Compound, Symmetry, Theory, Wavenumber of the lowest-lying optical phonon at the Brillouin zone centre (negative if imaginary) [cm^-1]
LuTaS4, P-4m2, DFT (PBE), -121.1